Calculated properties

Compound & Case & Theory & Remark & Result \\
\hline
an O vacancy with added N near the interface of orthorhombic Hf0.5Zr0.5O2(100) on amorphous Al2O3 & 0.0 Å into the amorphous Al2O3 from interface 1 & hybrid DFT (HSE06) & one site in one model; not checked against measurements & binding energy of N relative to a free N atom (positive if bound), charge state +1 before and after binding 4.08 eV; binding energy of N relative to a free N atom (positive if bound), charge state 0 before and after binding 6.18 eV; binding energy of N relative to a free N atom (positive if bound), charge state -1 before and after binding 9.02 eV; binding energy (positive if bound) relative to a free N atom (Fermi level at the CBM of orthorhombic Hf0.5Zr0.5O2) 9.02 eV \\
oxygen vacancy with an added nitrogen atom near the interface of monoclinic HfO$_2$(001) deposited on amorphous SiO$_2$ & 1.5 Å from interface 1 in m-HfO$_2$ & DFT (r2SCAN) & one site in one model; a lower state of another sort isn't counted; the defect moves or rebonds away from this site; includes a wider rearrangement of the stack; not checked against measurements & binding energy (positive if bound) relative to a free N atom (Fermi level at the VBM of monoclinic HfO2) 3.58 eV \\
an O vacancy with added N near the interface of amorphous La2O3 on amorphous HfO2 & 0.5 Å into the amorphous HfO2 from interface 1 & DFT (r2SCAN) & one site in one model; a lower structure may be missing; not checked against measurements & energy required to remove the N atom to a free atom, with the Fermi level at midgap of amorphous La$_2$O$_3$ 5.14 eV \\
a regular Ge-Ge bond with added N near the interface of GeO2 on Ge(001) & 1.1 Å into the Ge from interface 1 & hybrid DFT (HSE06) & one site in one model; not checked against measurements & binding energy of N relative to a free N atom (positive if bound), charge state 0 before and after binding 3.34 eV \\
near-interface V_O–N complex for SiO$_2$ on polar-face 4H-SiC & 0.9 Å from interface 1 on the amorphous SiO$_2$ side, Si-face (0001) 4H-SiC/SiO$_2$ interface & HISS & one site in one model; its rebonding leaves an atom further out short of a bond; not checked against measurements & binding energy of N relative to a free N atom (positive if bound), charge state +2 before and after binding 3.87 eV; binding energy of N relative to a free N atom (positive if bound), charge state +1 before and after binding 5.30 eV; binding energy with respect to free atomic nitrogen (positive when bound) for E$_F$ at the valence band edge of 4H-SiC 4.02 eV \\
defect complex of an oxygen vacancy and an added nitrogen atom near the a-HfO$_2$/a-InGaZn$_4$O$_7$ heterointerface & 0.9 Å into the a-InGaZn$_4$O$_7$ from interface 2 & HISS & one site in one model; a nearby site is lower; a lower state of another sort isn't counted; a lower structure may be missing; includes a wider rearrangement of the stack; not checked against measurements & energy released on binding a free N atom, with the Fermi level at the valence-band maximum of amorphous InGaZn$_4$O$_7$ 12.17 eV \\
an O vacancy with added N near the interface of amorphous Al2O3 on amorphous InGaZnO4 & 6.6 Å into the amorphous InGaZnO4 from interface 2 & HISS & one site in one model; a lower structure may be missing; the defect moves or rebonds away from this site; includes a wider rearrangement of the stack; an unsure charge correction; not checked against measurements & energy released on binding a free N atom, with the Fermi level at the valence-band maximum of amorphous InGaZnO$_4$ 10.55 eV; energy required to remove the N atom to a free atom, with the Fermi level at midgap of amorphous InGaZnO$_4$ 5.22 eV \\
O vacancy with added N near the interface of amorphous Al$_2$O$_3$ on ZnO(11$\bar{2}$0) & in the ZnO, 0.5 Å away from interface 1 & HISS & one site in one model; the defect moves or rebonds away from this site; an unsure charge correction; its depth differs with its charge; not checked against measurements & energy gain upon attaching an isolated nitrogen atom with the electron chemical potential at the VBM of ZnO 6.20 eV \\